DFT results

When hexagonal Ni2PdSn (space group P6_3/mmc) is calculated with PET-OMat-S (machine-learned potential), the atomic volume is 14.8 Å³/atom.
When tetragonal magnesium boron nitride (space group P4/mmm) is calculated with PBEsol on HSE06 bands with spin–orbit coupling, the orientation-averaged electron mobility at 300 K is 180.1 cm2/V·s, the basal-plane component of the electron mobility tensor at 300 K is 217.6 cm2/V·s, the μ_n (∥ c, T = 300 K) is 105.0 cm2/V·s, the electron mobility along the stress direction at 300 K is 105.0 cm2/V·s and the average electron mobility perpendicular to the stress at 300 K is 217.6 cm2/V·s.
When trigonal W2TiSiC4 (space group P3m1) (biaxially strained by -1% in the (0001) plane) is calculated with BEEF-vdW, the atomic volume is 12.3 Å³/atom.
We ran HSE on rhombohedral Pb2Zn3S2Se3 (space group R3m) and found that its computed minimum direct band gap is 1.485 eV and its harmonic mean of the directional hole effective masses is 0.427 m₀.